Computed values

Within r2SCAN meta-GGA, orthorhombic Al1 Fe4 Sb2 Ta3 (#44) is found to have a net magnetic moment of 0.00 μB per atom.

Within r2SCAN+D4, monoclinic Cu1 I1 Te2 (#14) is found to have a net magnetic moment of 0.00 μB per atom.

Within r2SCAN meta-GGA, Ba18Y11IrMo6O54 (P-1) is found to have a net magnetic moment of 0.00 μB per atom.

Within r2SCAN meta-GGA, trigonal H1 Mo5 Se2 Ta1 Te6 (#144) is found to have a net magnetic moment of 0.00 μB per atom.

Within r2SCAN meta-GGA, orthorhombic B1 La3 N1 (#62) is found to have a net magnetic moment of 0.20 μB per atom.

MgAl6SiAs8 (Pmn21) was studied in r2SCAN meta-GGA, where its net magnetic moment equals 0.00 μB per atom.

hexagonal N1 Pt2 Re2 (#194) was studied in r2SCAN meta-GGA, where its net magnetic moment equals 0.00 μB per atom.

tetragonal Cu4 S3 Zn1 (#119) was studied in r2SCAN meta-GGA, where its net magnetic moment equals 0.00 μB per atom.